Compound, Space group, Method, Bulk modulus K [GPa]
BaHgS2, Pmc2_1, r2SCAN, 34